{"compound": "clean (2 × 1) Si(001) surface", "system": "band of the Si-H stretch of SiH bonded to C and two Si (one mode per cell) at the reacting site after the step SiH4(g) → SiH3* + H* (at the two atoms of one dimer (bare Si and bare C)), 2.4 nm² surface cell", "method": "DFT-PBEsol", "remark": "not checked against measurements; the product may have lower forms", "IIR per cell (E ⊥ surface) [km/mol]": 10}
{"compound": "(101) surface of α-cristobalite SiO2 with 4.9 Q³ silanols/nm²", "system": "band of the symmetric C-H stretch of CH3 bonded to C (one mode per cell) at the reacting site after the step O-H* + Si(nPr)(OMe)3 → O-Si(nPr)(OMe)2* + MeOH, 1.6 nm² surface cell", "method": "DFT-PBEsol", "remark": "not checked against measurements; the product may have lower forms; rough, from few k-points", "in-plane IR intensity per cell (x + y) [km/mol]": 10}